Relaxed structures from a DFT study of a Si dangling bond (backed by three O) near the interface of SiO2 on Si(110)

They can include metastable forms and reference structures, such as a clean host or a free molecule. Learned potentials proposed many of the starting structures, and made any amorphous part.

A reaction's end (ClH6O73Si152, net moment 1 μB), relaxed in r2SCAN:
232
Lattice="10.8886 0 0 0 11.5491 0 -0.1241 0.8352 31.0585" pbc="T T T"
Si 1.508 4.064 0.566
Si 1.515 0.295 0.65
Si 7.925 2.142 0.668
Si 2.846 6.003 0.736
Si 7.945 6.07 0.651
Si 1.442 7.872 0.666
Si 2.728 9.842 0.729
Si 6.617 0.195 0.846
Si 2.904 2.182 0.807
Si 8.051 9.907 0.839
Si 6.665 4.114 0.863
Si 6.666 8.017 0.872
Si 0.001 0.268 2.505
Si 9.493 2.171 2.463
Si 0.009 4.087 2.45
Si 9.507 6.017 2.455
Si 10.874 7.93 2.54
Si 9.531 9.879 2.638
Si 4.057 6.015 2.736
Si 3.984 9.86 2.718
Si 5.339 0.222 2.778
Si 4.055 2.185 2.814
Si 5.395 4.099 2.8
Si 5.368 7.969 2.791
Si 1.286 0.258 4.516
Si 8.173 2.17 4.472
Si 1.278 4.103 4.484
Si 8.179 6.021 4.467
Si 1.285 7.941 4.528
Si 6.812 0.246 4.589
Si 2.625 2.182 4.632
Si 6.832 4.101 4.611
Si 2.637 6.02 4.586
Si 6.821 7.947 4.609
Si 2.621 9.872 4.598
Si 8.172 9.874 4.573
Si 9.495 2.181 6.431
Si 10.843 4.108 6.434
Si 9.492 6.035 6.432
Si 5.417 0.26 6.49
Si 10.849 0.257 6.466
Si 4.054 2.192 6.502
Si 5.427 4.11 6.501
Si 4.054 6.033 6.475
Si 5.419 7.955 6.503
Si 10.849 7.95 6.475
Si 4.051 9.885 6.481
Si 9.503 9.882 6.501
Si 1.347 0.269 8.379
Si 6.773 0.269 8.406
Si 2.697 2.196 8.415
Si 8.13 2.191 8.361
Si 1.338 4.121 8.354
Si 6.778 4.12 8.413
Si 2.701 6.04 8.397
Si 8.128 6.045 8.364
Si 1.347 7.968 8.387
Si 6.773 7.971 8.425
Si 2.704 9.891 8.414
Si 8.13 9.892 8.411
Si 4.061 2.203 10.329
Si 9.511 2.2 10.271
Si -0.027 4.129 10.276
Si 5.42 4.126 10.332
Si 4.066 6.055 10.314
Si 9.509 6.06 10.275
Si -0.013 7.976 10.316
Si 4.064 9.901 10.341
Si 9.518 9.9 10.308
Si -0.017 11.824 10.305
Si 5.419 11.824 10.329
Si 5.423 7.978 10.353
Si 2.688 2.21 12.236
Si 8.15 2.205 12.194
Si 1.339 4.146 12.197
Si 6.799 4.138 12.235
Si 2.705 6.063 12.228
Si 8.153 6.065 12.203
Si 1.344 7.989 12.249
Si 8.167 9.907 12.232
Si 1.341 11.83 12.235
Si 6.799 11.824 12.231
Si 6.796 7.998 12.27
Si 2.705 9.909 12.27
Si 4.085 2.203 14.125
Si 9.533 2.209 14.091
Si -0.017 4.141 14.117
Si 5.425 4.133 14.149
Si 4.1 6.089 14.124
Si 9.512 6.079 14.117
Si 5.431 11.84 14.149
Si -0.012 7.994 14.185
Si 5.428 8.016 14.203
Si 4.052 9.925 14.219
Si 9.513 9.912 14.165
Si -0.009 11.834 14.168
Si 1.475 4.126 15.941
Si 8.219 2.217 16.02
Si 2.731 6.085 16.018
Si 8.084 6.076 15.985
Si 8.093 9.929 16.047
Si 2.786 2.184 16.068
Si 6.799 4.117 16.054
Si 1.32 7.988 16.144
Si 1.338 11.868 16.11
Si 6.79 11.873 16.064
Si 6.721 8.014 16.183
Si 2.684 9.919 16.172
Si 0.177 4.206 17.829
Si 9.511 5.956 17.8
Si 9.645 2.341 17.911
Si 9.434 9.976 17.943
Si 4.131 2.205 18.015
Si 5.469 4.131 18.006
Si 4.041 6.004 17.952
Si 10.698 7.978 17.989
Si -0.034 11.838 18.046
Si 5.457 11.811 18.007
Si 5.292 7.96 18.135
Si 3.989 9.99 18.163
O 8.601 2.767 19.129
O 8.622 5.53 19.143
H 3.23 2.218 19.21
O 0.997 4.355 19.277
O 3.103 5.972 19.314
O 8.538 10.08 19.344
O 6.383 4.159 19.399
O 0.853 11.63 19.434
O 6.418 11.705 19.358
O 6.1 7.682 19.582
O 3.12 10.279 19.566
Si 7.972 4.15 19.691
Si 1.899 5.352 20.176
Si 7.441 10.835 20.239
Si 0.274 7.927 20.271
Si 1.755 10.658 20.361
O 1.036 6.576 20.789
O 1.03 9.276 20.793
H 9.837 7.934 20.924
Si 6.12 8.184 21.101
O 6.693 9.698 21.134
O 8.301 4.109 21.259
O 8.115 11.872 21.296
O 2.491 4.514 21.423
O 4.641 8.236 21.791
O 1.94 11.43 21.78
O 6.97 7.192 22.094
O 3.107 2.095 22.344
O 4.956 3.982 22.31
Si 3.356 3.691 22.465
Si 8.755 4.584 22.705
Si 7.728 0.833 22.767
O 6.612 1.997 22.794
O 9.205 6.146 22.801
Si 2.111 0.977 22.943
O 9.994 3.705 23.235
Si 6.094 3.429 23.327
Si 8.105 7.242 23.259
Si 4.45 8.326 23.389
O 8.433 8.845 23.419
O 0.741 1.662 23.485
O 9.052 1.266 23.562
O 7.387 4.365 23.582
O 7.041 11.17 23.581
O 3.219 9.277 23.788
Si 10.23 2.286 23.976
O 2.923 4.048 24.001
O 4.114 6.852 23.987
H 0.446 9.598 24.021
O 5.814 8.934 24.066
Si 7.24 9.69 24.133
O 2.781 11.789 24.246
O 5.329 3.282 24.769
O 7.796 6.843 24.82
O 0.855 9.995 24.793
Si 2.445 10.287 24.784
Si 3.87 3.785 25.291
H 5.211 0.716 25.515
Si 3.528 6.648 25.488
O 1.927 6.887 25.549
O 10.105 2.536 25.58
O 7.645 9.902 25.715
O 10.225 7.152 25.924
O 9.014 4.873 26.14
O 3.952 5.199 26.068
Si 8.756 6.471 26.081
Cl 6.254 1.063 26.211
O 3.296 2.625 26.246
O 2.981 10.12 26.315
O 4.242 7.778 26.379
Si 0.767 7.043 26.67
Si 9.46 3.443 26.759
Si 6.815 10.548 26.896
Si 3.99 9.164 27.14
O 5.386 9.987 27.123
O 8.143 2.77 27.448
O 8.051 7.063 27.409
O 1.396 1.316 27.558
O 1.051 8.339 27.585
Si 2.67 2.293 27.7
O 0.85 5.802 27.68
O 10.495 3.6 27.988
O 7.573 10.916 28.217
O 2.206 3.672 28.405
O 9.915 12.038 28.383
O 9.737 9.429 28.49
O 3.774 1.501 28.583
Si 0.814 4.486 28.596
O 7.408 4.948 28.691
O 3.752 8.801 28.687
Si 7.467 3.355 28.82
Si 7.378 6.545 28.79
O 5.851 7.099 28.85
Si 0.427 9.17 28.814
Si 0.604 12.126 28.757
O 5.938 2.85 28.873
O 1.169 10.611 28.876
Si 9.024 10.808 28.937
Si 4.802 2.061 29.71
Si 4.719 7.923 29.682
O 8.318 2.907 30.123
O 0.593 4.841 30.149
O 8.254 7.002 30.079
O 0.746 1.327 30.175
O 0.553 8.472 30.255
O 5.528 0.88 30.536
O 3.762 6.912 30.489
O 8.856 10.858 30.517
O 5.505 8.962 30.629
H 3.541 10.696 30.639
O 3.969 3.02 30.696
H 5.601 4.985 30.771

A reaction's end (ClH6O73Si152, net moment 1 μB), relaxed in r2SCAN:
232
Lattice="10.8886 0 0 0 11.5491 0 -0.1241 0.8352 31.0585" pbc="T T T"
Si 1.515 4.074 0.566
Si 1.535 0.309 0.652
Si 7.941 2.146 0.669
Si 2.854 6.011 0.748
Si 7.961 6.088 0.658
Si 1.457 7.886 0.655
Si 2.745 9.855 0.725
Si 2.92 2.199 0.812
Si 8.069 9.92 0.811
Si 6.63 0.205 0.851
Si 6.691 4.125 0.868
Si 6.677 8.03 0.871
Si 0.019 0.281 2.51
Si 9.509 2.182 2.47
Si 0.022 4.101 2.455
Si 9.524 6.035 2.462
Si 0.004 7.95 2.539
Si 9.541 9.894 2.63
Si 4.073 6.033 2.747
Si 3.998 9.876 2.719
Si 5.353 0.239 2.784
Si 4.072 2.204 2.822
Si 5.415 4.118 2.803
Si 5.385 7.988 2.797
Si 1.298 0.271 4.524
Si 8.187 2.183 4.477
Si 1.289 4.117 4.491
Si 8.196 6.036 4.473
Si 1.298 7.956 4.534
Si 6.823 0.258 4.596
Si 2.64 2.197 4.638
Si 6.846 4.114 4.618
Si 2.652 6.035 4.593
Si 6.834 7.961 4.617
Si 2.637 9.887 4.6
Si 8.188 9.888 4.572
Si 9.502 2.185 6.44
Si 10.852 4.116 6.441
Si 9.501 6.042 6.443
Si 5.426 0.265 6.495
Si 10.859 0.266 6.472
Si 4.061 2.194 6.511
Si 5.436 4.114 6.505
Si 4.061 6.034 6.486
Si 5.428 7.96 6.508
Si 10.859 7.96 6.479
Si 4.057 9.887 6.488
Si 9.511 9.888 6.506
Si 1.348 0.264 8.393
Si 6.774 0.264 8.418
Si 2.704 2.192 8.425
Si 8.136 2.189 8.37
Si 1.339 4.115 8.369
Si 6.779 4.115 8.427
Si 2.707 6.037 8.407
Si 8.134 6.043 8.372
Si 1.348 7.961 8.399
Si 6.772 7.964 8.437
Si 2.709 9.887 8.421
Si 8.134 9.888 8.414
Si 4.056 2.19 10.347
Si 9.505 2.187 10.288
Si -0.028 4.118 10.29
Si 5.419 4.116 10.347
Si 4.061 6.041 10.332
Si 9.503 6.045 10.29
Si -0.016 7.964 10.326
Si 9.511 9.886 10.323
Si -0.021 11.812 10.316
Si 5.416 11.813 10.34
Si 5.42 7.967 10.367
Si 4.057 9.887 10.358
Si 8.142 2.185 12.211
Si 1.329 4.124 12.218
Si 2.697 6.045 12.244
Si 8.146 6.047 12.218
Si 8.16 9.888 12.248
Si 6.789 11.802 12.247
Si 2.678 2.19 12.252
Si 6.79 4.117 12.256
Si 1.334 7.968 12.268
Si 6.787 7.976 12.292
Si 2.696 9.891 12.288
Si 1.329 11.807 12.254
Si 4.07 2.175 14.144
Si 9.517 2.183 14.113
Si -0.03 4.114 14.138
Si 4.085 6.061 14.144
Si 9.498 6.052 14.136
Si 5.412 4.105 14.169
Si -0.021 7.968 14.205
Si 5.417 7.988 14.227
Si 4.036 9.896 14.239
Si 9.499 9.884 14.185
Si -0.022 11.808 14.186
Si 5.417 11.812 14.16
Si 8.199 2.189 16.039
Si 1.46 4.097 15.964
Si 8.064 6.046 15.998
Si 2.718 6.056 16.036
Si 2.776 2.158 16.088
Si 6.777 4.088 16.081
Si 8.076 9.9 16.066
Si 1.329 11.843 16.127
Si 6.773 11.843 16.075
Si 1.306 7.959 16.166
Si 6.702 7.985 16.213
Si 2.672 9.891 16.196
Si 9.497 5.934 17.809
Si 9.626 2.318 17.932
Si 0.162 4.183 17.852
Si 4.118 2.176 18.04
Si 5.45 4.109 18.044
Si 4.022 5.984 17.978
Si 10.683 7.953 18.008
Si 9.429 9.956 17.957
Si 5.45 11.786 18.024
Si -0.044 11.817 18.06
Si 5.277 7.935 18.182
Si 3.977 9.967 18.195
O 8.574 2.756 19.13
O 8.587 5.516 19.13
H 3.207 2.181 19.224
O 0.984 4.325 19.291
O 3.056 5.97 19.311
O 6.44 11.692 19.339
O 6.368 4.138 19.424
O 8.555 10.083 19.355
O 0.844 11.603 19.437
O 6.07 7.654 19.62
O 3.104 10.269 19.58
Si 7.96 4.138 19.718
Si 1.879 5.328 20.201
Si 0.25 7.904 20.298
Si 7.456 10.841 20.259
Si 1.74 10.642 20.39
O 0.997 6.544 20.799
O 1.022 9.249 20.786
H 9.805 7.924 20.928
Si 6.116 8.182 21.142
O 6.706 9.687 21.109
O 8.337 4.116 21.263
O 8.12 11.897 21.287
O 2.5 4.502 21.426
O 4.643 8.262 21.829
O 1.905 11.414 21.796
H 4.744 11.437 21.863
O 6.977 7.193 22.113
O 3.077 2.079 22.315
O 4.954 3.948 22.308
Si 3.357 3.664 22.477
Si 8.754 4.593 22.729
Si 7.727 0.826 22.784
O 6.624 2 22.789
O 9.2 6.155 22.818
Si 2.095 0.97 22.962
Si 6.09 3.414 23.35
O 9.989 3.713 23.257
Si 8.1 7.248 23.3
Si 4.464 8.349 23.438
O 0.726 1.67 23.472
O 8.44 8.837 23.472
O 7.064 11.125 23.525
O 9.055 1.266 23.567
O 7.376 4.373 23.571
O 3.243 9.31 23.836
Si 10.224 2.287 23.991
O 2.92 4.021 24.004
O 4.1 6.865 23.998
O 5.842 8.914 24.101
H 0.455 9.648 24.216
Si 7.258 9.704 24.209
O 2.747 11.807 24.266
O 5.335 3.321 24.785
O 7.788 6.819 24.848
Si 2.509 10.318 24.871
O 0.929 9.975 24.983
Si 3.871 3.781 25.302
Si 3.514 6.65 25.5
O 10.124 2.536 25.594
O 1.911 6.886 25.551
O 7.647 9.951 25.762
O 10.222 7.166 25.945
O 3.928 5.199 26.072
Si 8.762 6.468 26.1
Cl 6.027 0.887 26.156
O 9.037 4.874 26.151
O 3.267 2.651 26.265
O 4.223 7.758 26.406
O 3.119 10.167 26.373
Si 0.769 7.063 26.682
Si 9.473 3.442 26.77
Si 6.754 10.707 26.882
Si 4.081 9.151 27.188
O 5.541 9.78 27.306
O 8.063 7.047 27.436
O 8.165 2.785 27.468
O 1.407 1.328 27.585
O 1.055 8.356 27.602
Si 2.679 2.308 27.717
O 0.86 5.828 27.708
O 10.515 3.609 27.998
O 7.574 10.979 28.226
O 2.216 3.682 28.449
O 9.933 12.062 28.402
O 9.743 9.454 28.501
O 3.764 1.525 28.631
Si 0.826 4.5 28.602
O 3.726 8.748 28.72
Si 7.491 3.348 28.827
O 7.46 4.947 28.77
Si 7.399 6.544 28.814
Si 0.426 9.192 28.818
Si 0.612 12.137 28.773
O 5.953 2.885 28.92
O 5.864 7.061 28.908
O 1.181 10.625 28.921
Si 9.004 10.836 28.91
Si 4.816 2.081 29.721
Si 4.724 7.907 29.695
O 8.337 2.885 30.143
O 8.276 7.029 30.103
O 0.754 1.344 30.199
O 0.595 4.856 30.165
O 0.553 8.485 30.267
O 3.791 6.888 30.535
O 8.879 10.872 30.516
O 5.525 0.899 30.566
H 3.571 10.711 30.648
O 4.002 3.044 30.735
O 5.492 8.953 30.661
H 5.61 5 30.796

A reaction's end (ClH6O73Si152, net moment 1 μB), relaxed in r2SCAN:
232
Lattice="10.8886 0 0 0 11.5491 0 -0.1241 0.8352 31.0585" pbc="T T T"
Si 1.533 0.304 0.633
Si 1.508 4.072 0.558
Si 7.942 6.045 0.646
Si 1.43 7.874 0.65
Si 7.903 2.127 0.71
Si 2.838 6.008 0.743
Si 2.727 9.839 0.717
Si 2.918 2.199 0.794
Si 8.067 9.884 0.821
Si 6.631 0.167 0.882
Si 6.654 4.103 0.884
Si 6.667 8.001 0.851
Si 0.016 4.082 2.445
Si 9.509 6.011 2.446
Si 0.016 0.264 2.493
Si 9.503 2.164 2.467
Si -0.009 7.925 2.535
Si 9.538 9.873 2.627
Si 4.051 6.017 2.741
Si 3.98 9.845 2.709
Si 5.329 0.21 2.788
Si 4.058 2.182 2.806
Si 5.387 4.099 2.815
Si 5.378 7.962 2.783
Si 1.29 0.254 4.506
Si 8.175 2.167 4.468
Si 1.284 4.103 4.477
Si 8.184 6.02 4.46
Si 1.287 7.936 4.526
Si 6.817 0.242 4.586
Si 2.625 2.178 4.621
Si 6.84 4.101 4.613
Si 2.639 6.02 4.592
Si 6.828 7.947 4.603
Si 2.623 9.865 4.592
Si 8.178 9.873 4.563
Si 9.5 2.181 6.427
Si 10.849 4.108 6.427
Si 9.496 6.035 6.425
Si 5.422 0.259 6.485
Si 10.854 0.256 6.457
Si 4.059 2.193 6.491
Si 5.433 4.11 6.499
Si 4.06 6.034 6.474
Si 5.428 7.956 6.497
Si 10.853 7.951 6.47
Si 4.055 9.884 6.472
Si 9.506 9.882 6.494
Si 1.345 4.121 8.345
Si 1.352 0.269 8.371
Si 6.779 0.271 8.401
Si 2.701 2.195 8.405
Si 8.134 2.192 8.356
Si 6.784 4.12 8.41
Si 2.705 6.04 8.393
Si 8.132 6.045 8.355
Si 1.353 7.968 8.381
Si 6.78 7.973 8.419
Si 2.708 9.89 8.405
Si 8.133 9.893 8.403
Si 4.063 2.202 10.32
Si 9.514 2.199 10.265
Si -0.021 4.13 10.267
Si 5.424 4.125 10.327
Si 4.069 6.054 10.31
Si 9.511 6.059 10.266
Si -0.008 7.976 10.307
Si 5.428 7.978 10.346
Si 4.067 9.9 10.333
Si 9.521 9.9 10.302
Si -0.012 11.824 10.296
Si 5.423 11.825 10.321
Si 2.689 2.208 12.226
Si 8.152 2.202 12.186
Si 1.342 4.144 12.19
Si 6.802 4.136 12.23
Si 2.707 6.062 12.222
Si 8.155 6.064 12.192
Si 1.347 7.987 12.243
Si 8.169 9.905 12.225
Si 1.343 11.827 12.227
Si 6.802 11.821 12.222
Si 6.799 7.995 12.265
Si 2.707 9.908 12.261
Si 4.084 2.198 14.116
Si 9.533 2.205 14.086
Si -0.016 4.137 14.108
Si 5.425 4.127 14.142
Si 4.1 6.084 14.119
Si 9.512 6.074 14.107
Si 5.432 11.835 14.137
Si -0.009 7.99 14.178
Si 5.431 8.011 14.199
Si 4.052 9.919 14.209
Si 9.513 9.907 14.159
Si -0.009 11.83 14.159
Si 1.474 4.12 15.933
Si 8.217 2.21 16.014
Si 6.796 4.11 16.049
Si 2.731 6.079 16.012
Si 8.081 6.068 15.972
Si 8.093 9.923 16.042
Si 2.785 2.18 16.058
Si 1.319 7.982 16.139
Si 1.34 11.864 16.101
Si 6.79 11.867 16.052
Si 6.721 8.007 16.183
Si 2.684 9.913 16.162
Si 0.176 4.201 17.82
Si 9.51 5.951 17.786
Si 9.643 2.336 17.906
Si 4.039 6 17.95
Si 9.436 9.976 17.939
Si 4.129 2.199 18.005
Si 5.467 4.126 18.004
Si 10.694 7.972 17.981
Si -0.03 11.834 18.037
Si 5.46 11.808 17.995
Si 5.292 7.954 18.142
Si 3.994 9.983 18.151
O 8.6 2.769 19.12
O 8.61 5.53 19.12
H 3.225 2.208 19.197
O 0.998 4.343 19.263
O 3.092 5.971 19.302
O 8.551 10.098 19.34
O 6.428 11.712 19.334
O 6.381 4.152 19.393
O 0.86 11.62 19.42
O 3.124 10.271 19.547
O 6.081 7.681 19.594
Si 7.971 4.152 19.685
Si 1.895 5.341 20.17
Si 7.449 10.854 20.235
Si 0.269 7.915 20.265
Si 1.761 10.645 20.35
O 1.022 6.559 20.777
O 1.036 9.261 20.767
H 9.83 7.932 20.913
Si 6.115 8.203 21.111
O 6.697 9.711 21.109
O 8.314 4.128 21.246
O 8.112 11.904 21.28
O 2.496 4.503 21.408
O 4.642 8.269 21.807
O 1.95 11.409 21.765
O 6.972 7.212 22.094
O 3.108 2.078 22.306
O 4.953 3.973 22.309
Si 3.357 3.67 22.45
Si 8.751 4.6 22.7
Si 7.718 0.836 22.767
O 6.608 2.004 22.794
O 9.197 6.162 22.808
Si 2.111 0.967 22.921
O 9.992 3.721 23.228
Si 6.091 3.429 23.338
Si 8.094 7.257 23.274
O 0.73 1.667 23.411
Si 4.457 8.351 23.41
O 8.434 8.847 23.466
O 7.054 11.148 23.537
O 9.045 1.28 23.557
O 7.385 4.372 23.568
O 3.235 9.307 23.818
Si 10.236 2.289 23.939
O 2.907 4.015 23.984
O 4.098 6.868 23.982
O 5.827 8.924 24.089
H 0.443 9.657 24.149
Si 7.243 9.709 24.183
O 2.735 11.808 24.248
O 5.336 3.342 24.785
O 7.775 6.824 24.827
Si 2.484 10.315 24.836
O 0.904 9.968 24.931
Si 3.858 3.792 25.276
Si 3.5 6.661 25.477
O 1.897 6.904 25.525
O 10.169 2.532 25.554
O 7.622 9.954 25.749
O 10.203 7.149 25.941
Cl 6.036 0.919 26.15
O 9.029 4.852 26.106
O 3.899 5.205 26.058
Si 8.745 6.449 26.07
O 3.288 2.648 26.258
O 3.075 10.164 26.349
O 4.21 7.765 26.392
Si 9.512 3.438 26.714
Si 0.758 7.056 26.662
Si 6.745 10.683 26.88
Si 4.038 9.155 27.171
O 5.488 9.824 27.284
O 8.194 2.772 27.426
O 8.035 6.968 27.423
O 1.377 1.31 27.548
O 1.026 8.342 27.592
Si 2.642 2.289 27.68
O 0.881 5.804 27.668
H 5.922 2.119 27.816
O 10.503 3.617 27.98
O 7.552 10.994 28.217
O 2.206 3.652 28.433
O 9.906 12.059 28.39
O 9.71 9.447 28.481
O 3.745 1.475 28.579
Si 0.828 4.498 28.59
O 5.975 2.626 28.68
O 7.249 4.884 28.715
O 3.698 8.759 28.704
Si 7.559 3.336 28.789
Si 7.332 6.503 28.792
Si 0.395 9.178 28.809
Si 0.59 12.124 28.755
O 5.823 7.074 28.868
O 1.152 10.612 28.887
Si 8.986 10.83 28.91
Si 4.733 1.964 29.742
Si 4.694 7.915 29.685
O 8.265 2.866 30.137
O 0.589 4.851 30.143
O 8.244 6.909 30.071
O 0.757 1.341 30.165
O 0.519 8.479 30.255
O 5.545 0.858 30.544
O 3.771 6.887 30.516
O 8.858 10.871 30.506
O 5.487 8.954 30.629
H 3.544 10.691 30.629
O 4.024 3.039 30.672
H 5.594 4.96 30.788

A reaction's end (ClH6O73Si152, net moment 1 μB), relaxed in r2SCAN under constraints:
232
Lattice="10.8886 0 0 0 11.5491 0 -0.1241 0.8352 31.0585" pbc="T T T"
Si 1.524 0.301 0.643
Si 1.519 4.067 0.56
Si 7.941 6.056 0.64
Si 7.915 2.142 0.663
Si 1.465 7.874 0.684
Si 2.738 9.849 0.737
Si 6.624 0.182 0.834
Si 2.925 2.186 0.779
Si 2.852 6.002 0.771
Si 6.655 4.11 0.87
Si 6.673 8.009 0.882
Si 8.064 9.894 0.857
Si 0.016 4.081 2.442
Si 9.511 6.012 2.442
Si 0.01 0.272 2.502
Si 9.493 2.169 2.454
Si 10.873 7.931 2.537
Si 3.994 9.859 2.723
Si 9.538 9.883 2.655
Si 5.351 0.219 2.772
Si 4.059 2.179 2.8
Si 5.398 4.092 2.811
Si 4.068 6.01 2.758
Si 5.375 7.966 2.801
Si 1.29 0.259 4.514
Si 8.18 2.168 4.468
Si 1.282 4.1 4.478
Si 8.185 6.019 4.46
Si 1.287 7.94 4.525
Si 6.817 0.247 4.588
Si 2.631 2.18 4.622
Si 6.842 4.098 4.614
Si 2.637 6.019 4.594
Si 6.83 7.947 4.615
Si 2.624 9.871 4.597
Si 8.176 9.876 4.583
Si 9.499 2.181 6.428
Si 10.848 4.107 6.43
Si 9.497 6.035 6.426
Si 5.419 0.261 6.487
Si 10.854 0.258 6.465
Si 4.057 2.194 6.495
Si 5.431 4.111 6.5
Si 4.056 6.034 6.479
Si 5.423 7.956 6.504
Si 10.853 7.951 6.473
Si 4.053 9.886 6.479
Si 9.508 9.884 6.508
Si 1.341 4.122 8.35
Si 1.35 0.271 8.378
Si 6.775 0.272 8.405
Si 2.699 2.197 8.409
Si 8.131 2.193 8.356
Si 6.78 4.122 8.412
Si 2.702 6.041 8.398
Si 8.13 6.046 8.357
Si 1.35 7.969 8.386
Si 6.776 7.973 8.425
Si 2.706 9.892 8.412
Si 8.131 9.894 8.414
Si -0.016 0.277 10.301
Si 5.418 0.278 10.326
Si 4.061 2.206 10.325
Si 9.51 2.202 10.266
Si -0.026 4.131 10.271
Si 5.42 4.128 10.329
Si 4.066 6.057 10.314
Si 9.508 6.062 10.27
Si -0.013 7.979 10.312
Si 4.064 9.902 10.339
Si 9.518 9.903 10.311
Si 5.424 7.98 10.352
Si 2.685 2.212 12.231
Si 8.146 2.207 12.187
Si 1.337 4.148 12.193
Si 6.796 4.141 12.232
Si 2.702 6.066 12.224
Si 8.15 6.068 12.198
Si 1.342 7.992 12.247
Si 8.164 9.91 12.235
Si 1.339 11.832 12.232
Si 6.796 11.826 12.229
Si 6.795 8 12.269
Si 2.702 9.912 12.266
Si 4.08 2.204 14.121
Si 9.528 2.212 14.083
Si -0.022 4.144 14.111
Si 5.419 4.135 14.145
Si 4.095 6.092 14.12
Si 9.507 6.081 14.113
Si 5.427 11.842 14.147
Si -0.017 7.997 14.182
Si 5.425 8.018 14.201
Si 4.046 9.927 14.215
Si 9.507 9.915 14.169
Si -0.014 11.837 14.163
Si 1.468 4.128 15.935
Si 8.213 2.219 16.01
Si 2.722 6.088 16.01
Si 8.076 6.077 15.98
Si 2.779 2.186 16.063
Si 6.791 4.118 16.05
Si 1.309 7.992 16.143
Si 8.087 9.933 16.055
Si 1.332 11.871 16.105
Si 6.784 11.877 16.064
Si 6.715 8.017 16.182
Si 2.675 9.922 16.166
Si 0.169 4.208 17.822
Si 9.501 5.956 17.796
Si 9.639 2.34 17.898
Si 4.032 6.012 17.943
Si 4.121 2.209 18.011
Si 5.457 4.136 18.002
Si 10.682 7.981 17.988
Si 9.421 9.985 17.958
Si -0.038 11.839 18.042
Si 5.451 11.818 18.009
Si 5.28 7.969 18.13
Si 3.981 9.996 18.154
O 8.579 2.761 19.103
O 8.61 5.524 19.135
H 3.217 2.222 19.203
O 0.993 4.354 19.266
O 3.082 5.995 19.294
O 6.37 4.161 19.393
O 8.538 10.114 19.365
O 0.852 11.631 19.428
O 6.402 11.709 19.364
O 6.072 7.701 19.586
O 3.116 10.28 19.558
Si 7.96 4.143 19.678
Si 1.892 5.356 20.164
Si 0.264 7.924 20.266
Si 7.427 10.855 20.261
Si 1.75 10.655 20.356
O 1.019 6.57 20.783
O 1.028 9.27 20.777
H 9.825 7.939 20.916
Si 6.103 8.195 21.107
O 6.687 9.706 21.146
O 8.303 4.085 21.242
O 8.072 11.894 21.33
O 2.507 4.52 21.396
O 4.636 8.259 21.819
O 1.932 11.415 21.778
O 6.957 7.184 22.076
O 3.096 2.088 22.286
O 4.959 3.965 22.297
Si 3.358 3.678 22.436
Si 8.758 4.58 22.68
Si 7.716 0.845 22.816
O 9.206 6.143 22.761
Si 2.108 0.983 22.922
O 6.587 1.992 22.868
O 10.007 3.723 23.217
Si 8.107 7.231 23.225
Si 6.085 3.45 23.352
Si 4.461 8.344 23.419
O 8.452 8.83 23.369
O 0.737 1.674 23.451
O 9.056 1.294 23.57
O 7.396 4.375 23.562
O 7.094 11.157 23.648
O 3.265 9.321 23.846
Si 10.242 2.308 23.964
O 2.897 4.021 23.966
O 4.092 6.869 24.001
O 5.85 8.907 24.089
H 0.485 9.657 24.119
Si 7.279 9.659 24.128
O 2.764 11.828 24.239
O 5.323 3.428 24.791
O 7.799 6.846 24.792
Si 2.498 10.346 24.835
O 0.918 9.994 24.908
Si 3.824 3.797 25.277
Si 3.426 6.641 25.464
O 1.823 6.875 25.458
O 10.143 2.581 25.567
O 7.762 9.765 25.713
Cl 6.077 1.046 26.025
O 10.172 7.219 25.986
O 3.82 5.202 26.07
Si 8.724 6.492 26.079
O 3.26 2.635 26.234
O 9.02 4.905 26.151
O 4.075 7.741 26.428
O 3.073 10.21 26.36
Si 9.48 3.469 26.747
Si 0.747 7.061 26.652
Si 6.945 10.158 26.989
O 5.481 9.726 27.145
H 5.988 1.702 27.153
Si 3.962 9.143 27.175
O 8.171 2.792 27.433
O 7.957 7.074 27.39
O 1.363 1.326 27.556
O 1.121 8.345 27.562
Si 2.648 2.293 27.684
O 0.861 5.82 27.663
O 10.5 3.627 27.99
O 7.602 10.721 28.283
O 2.205 3.67 28.412
O 9.905 11.988 28.399
O 9.803 9.37 28.516
O 3.744 1.488 28.576
Si 0.827 4.507 28.588
O 7.299 4.933 28.665
O 3.723 8.841 28.736
O 5.955 2.727 28.765
Si 7.463 3.346 28.787
Si 7.315 6.531 28.781
Si 0.505 9.152 28.812
Si 0.598 12.119 28.759
O 5.804 7.115 28.857
O 1.198 10.616 28.877
Si 9.074 10.732 28.981
Si 4.796 2.026 29.687
Si 4.695 7.947 29.711
O 8.291 2.931 30.111
O 0.609 4.873 30.14
O 8.221 6.968 30.056
O 0.73 1.319 30.178
O 0.639 8.447 30.246
O 5.528 0.861 30.525
O 3.757 6.923 30.519
O 5.506 8.974 30.646
H 3.551 10.699 30.648
O 8.91 10.807 30.558
O 4.006 3.022 30.672
H 5.591 4.981 30.777
